A Si atom (bonded to 2 Cl, and to 2 Si and 2 Ti of the surface) of intact adsorbed SiCl2 on clean (001) face of TiSi$_2$ in the C54 structure (coverage 0.64 × 10¹⁴ cm⁻²) was studied in r2SCAN ΔSCF on r2SCAN+rVV10 geometries (remark: not checked against measurements; the thin slab distorts; the surface is metastable, as it has a lower form; at best metastable, as a reacted form is lower), where its core-level Si 2p3/2 binding-energy shift (relative to Si bonded to 2 Cl in gaseous SiCl2, after adding the adsorbate-free surface's work function) equals -4.98 eV, its initial-state part of the Si 2p3/2 shift (relative to Si bonded to 2 Cl in gaseous SiCl2, after adding the adsorbate-free surface's work function) equals -1.06 eV and its final-state (screening) part of the Si 2p3/2 shift (relative to Si bonded to 2 Cl in gaseous SiCl2, after adding the adsorbate-free surface's work function) equals -3.92 eV.
A Si atom (in Cl2Si; bonded to 2 Cl, and to O and Si of the surface) of reacted SiCl2 (turned into Cl2HOSi (with OH from the slab, on Si)) on Si(100)-(2×1), with one OH and one H on each dimer, and every OH on the same side of the row (coverage 0.85 per nm²) was studied in PBEsol ΔSCF on r2SCAN+rVV10 geometries (remark: not checked against measurements; the surface is metastable, as it has a lower form; other products may be lower), where its core-level Si 2p3/2 binding-energy shift (relative to Si bonded to 2 Cl in gaseous SiCl2) equals -2.87 eV.